ordered Hf0.75Zr0.25O2 (#6) by HSE06 (remark: doubtful: it includes the strain energy of another functional's geometry) → energy of mixing from HfO2 and ZrO2 in the Pnma structure 0.559 meV/atom